Computed values

[rev-vdW-DF2] the reaction cyclo[CH2CH2CH2CH2CH2]* → cyclo[CH2CH2CH2CH2CH]* + H* on Si-terminated NbSi2(10-12) (remark: not checked against measurements): reaction energy for separately adsorbed reactants and products = -0.41 eV
[optB88-vdW//rev-vdW-DF2] the reaction CCC* → C2* + C* on Si-terminated ZrSi2(021) (axes c < a < b) (remark: the same calculation in rev-vdW-DF2 missed its lab check; the surface itself rearranges): activation energy (E_a) relative to the adsorbed reactant state = 1.35 eV
[optB88-vdW//rev-vdW-DF2] CN adsorbed on Mo(111), 1.2 nm² cell (remark: the surface itself rearranges): adlayer energy of formation normalized per adsorbate, 11.6 adsorbates per nm², reference gases CH4, NH3 and H2 = 1.53 eV, adlayer energy of formation normalized per adsorbate, 15.0 adsorbates per nm², reference gases CH4, NH3 and H2 = 1.82 eV
[transition-state theory on RPBE//r2SCAN+rVV10] α-cristobalite SiO2(101) with 4.9 single silanols per nm², etch step (*O)3Si(SH) + HCl(g) → (*O)2SiCl(SH) + *OH (HCl breaking the Si-O back bond), 1.63 nm² cell (remark: r2SCAN+rVV10 missed its lab check on barriers): common logarithm of the rate in s⁻¹ per empty site for crossing the barrier from the gas at 1 Torr and 25 °C = -28.7, common logarithm of the rate in s⁻¹ per empty site for crossing the barrier from the gas at 1 Torr and 250 °C = -15.4, common logarithm of the rate in s⁻¹ per empty site for crossing the barrier from the gas at 1 Torr and 600 °C = -8.2
[r2SCAN] amorphous indium-zinc oxide (1:5 In:Zn), Zn atom (bonded to 4 O at 1.95 to 2.01 Å), defect-free, quenched sample 2 (remark: such values missed their lab check; a learned potential made the glass; the sign means little, as η is near 1): ⁶⁷Zn quadrupolar coupling constant C_Q = -17.5 MHz, η (EFG) = 0.90
[RPBE] hexagonal silicon nitride (P63/m, #176), β-Si3N4-type structure, in shear on (01-10) along [2-1-10], other stresses relaxed: shear stress based on instantaneous area at a shear strain γ of 19.2% = 19.0 GPa, shear stress based on instantaneous area at a shear strain γ of 19.7% = 18.9 GPa, shear stress based on instantaneous area at a shear strain γ of 20.1% = 18.0 GPa, shear stress based on instantaneous area at a shear strain γ of 21% = 15.3 GPa
[B2GP-PLYP-D3(BJ)//ωB97X-D3(BJ)] dissociative electron attachment to gas-phase NiClBr yielding Br⁻ and NiCl (remark: not checked against measurements; spin-contaminated; an electronic state is unsure): thermochemical threshold at 0 K = 0.50 eV
[r2SCAN+rVV10] single H atom interacting with a perfect free-standing graphene monolayer (remark: the atom probably desorbs more easily than it passes): zero-point correction to the barrier to pass through the sheet from where it lands = -0.12 eV